Simulation summary

[PET-OMat-S+D3(BJ) (machine-learned potential)] In3 N6 Sc2 Y1 [Cm, monoclinic] (remark: without LO-TO splitting): highest-frequency Γ mode without LO–TO splitting = 597 cm^-1